gaseous PH2(hmds)⁻, doublet, in loosely held pieces, anion of: (bis(trimethylsilyl)amino)phosphine by ωB97X-D3(BJ) (remark: the ion is at best metastable) → distance between the closest pair of phosphorus and hydrogen atoms 1.420 Å, P–N separation 2.601 Å